Calculated properties

Formula	Space group	Case	Method	Remark	Result	experimental value
Ir3Y2Zn	No. 166	Ir_Y^{0}, 24-atom supercell, referenced to the pure elements	PBEsol	-	defect formation energy 2.68 eV	-
Ag2Ga2S3Te	C2	Sn substituting for Ga, 1 in 8	r2SCAN-L	doubtful: it includes the strain energy of another functional's geometry	substitution energy 1.52 eV	-
CoHf2V3	No. 166	B_i^{0}, 24-atom simulation cell	LDA	-	DOS within ~0.4 eV of EF 1.057 states/eV per atom	-
O5SiSnZn	No. 15	-	rigid-ion Morse (force field)	-	highest zone-center phonon frequency of the computed cell 943.9 cm-1	-
Ag4AlCdIn2La2	No. 99	-	r2SCAN	-	calculated density 7.524 g/cc; mean nearest-neighbour (NN) spacing 2.839 Å; lattice parameter a 4.630 Å; mean interatomic distance between aluminum and its 5 nearest neighbouring atoms 2.608 Å; mean interatomic distance between cadmium and its 5 nearest neighbouring atoms 2.753 Å	-
palladium	No. 166	-	HSE06	-	calculated bandgap 0.00 eV	Pd (phase not stated): band gap 0 eV (a metal, no gap)
monoclinic gadolinium niobate	-	-	SevenNet-0 (machine-learned potential)	-	E_form -3.11 eV/atom	-
Mo3W4 (1 1 0)	No. 12	d_slab = 13.0 Å	r2SCAN	-	mean nearest-neighbour (NN) spacing 2.649 Å; distance between the top and bottom atomic planes of the slab 11.99 Å; minimum distance between any two atoms 2.512 Å	-
NbIr8	I4/mmm	-	HISS	-	calculated bandgap 0.00 eV	-
C2NZr3 (10-10)	No. 164	d_slab = 11.4 Å	HSE06	-	work function φ 4.20 eV	-
2H-tungsten disulfide	-	Zr_W, 1 out of 8	rVV10	doubtful	net μ_spin per cell 0.295 μB; largest local magnetic moment (spin contribution) 0.044 μB	-
Co3NiSi8	No. 123	-	PBEsol	-	DOS within ~0.4 eV of EF 0.280 states/eV per atom	-